First-principles data

crystal & symmetry & system & functional & remark & incompressibility [GPa] & measured \\
\hline
Ag$_{2}$Nb$_{8}$O$_{21}$ & #12 & - & SevenNet-l3i5 (machine-learned potential) & - & 195 & - \\
D022 VAl$_{3}$ & - & - & r2SCAN & - & 132 & - \\
La$_{3}$GaN$_{4}$ & #221 & - & MACE-MPA-0 (machine-learned potential) & - & 116 & - \\
ScGaP$_{2}$ & #166 & - & PET-MAD-S 1.6 (machine-learned potential) & - & 101 & - \\
Mg4TiN4 & P-43m & - & PBE & - & 127 & - \\
Sr2HfRuO6 & P4/mmm & - & SevenNet-0 (machine-learned potential) & - & 155 & - \\
Fe9Pt2Ni & P4/mmm & - & EAM (force field) & doubtful: it relaxed to a cell whose proportions differ from the given one's by over 8% & 207 & - \\
Heusler Co$_{2}$MnGa & - & - & PBEsol & - & 219 & - \\
ordered In$_{0.5}$Sc$_{0.5}$N & #8 & on the lattice of InGaN2 & PET-OMAD-S (machine-learned potential) & - & 207 & - \\
delta-TaN & #225 & - & PBEsol & - & 359 & TaN (phase not stated): bulk modulus 288 GPa \\
GaLuO$_{3}$ & #8 & - & MACE-MPA-0+D3(BJ) (machine-learned potential) & doubtful: the cells may differ in a second way, such as a distortion that only some of them made, so their differences needn't come from the stated change & 175 & - \\
B3 ZrC & - & - & RPBE & - & 149 & ZrC (rock salt, Fm-3m): bulk modulus 223.1 GPa (single crystal, from stiffness constants) \\